{"compound": "bixbyite yttrium(III) oxide", "system": "native O interstitial adjacent to an Al-for-Y substitution (O_{i}–Al_{Y}), Y site (6 × O, 2.25–2.33 Å), q = -2", "method": "r²SCAN", "remark": "such values missed their lab check, which had only other elements", "mean Y 3d BE shift vs. defect-free bulk in the initial-state approximation (2 atoms 2.6 Å from the defect centre, lower-valued of 2 groups at this distance) [eV]": -0.46, "initial-state chemical shift of the yttrium 3d binding energy, referenced to the perfect lattice, for the atom with the higher value of 2 distinct kinds lying 2.6 Å from the centre of the defect [eV]": -0.32, "initial-state Y 3d BE shift vs. pristine bulk (one atom, 3.8 Å from defect center) [eV]": -0.59, "initial-state Y 3d BE shift vs. pristine bulk (one atom, 3.9 Å from defect center) [eV]": -0.60, "initial-state Y 3d BE shift vs. pristine bulk (one atom, 5.1 Å from defect center) [eV]": -0.76}